At the MACE-MPA-0 (machine-learned potential) level, Hf₃ZrO₈ (P4̄2m, tetragonal) (remark: doubtful: the cell and its end members may not have kept one structure) shows a formation energy referenced to the P4/nbm phases of ZrO₂ and HfO₂ of -10.14 meV per atom.
According to DFT-r2SCAN, HZO (HfZrO₄) (P4/nbm, tetragonal) (remark: doubtful: the cell and its end members may not have kept one structure) has a formation energy referenced to the P4/nbm phases of ZrO₂ and HfO₂ of 2.635 meV per atom.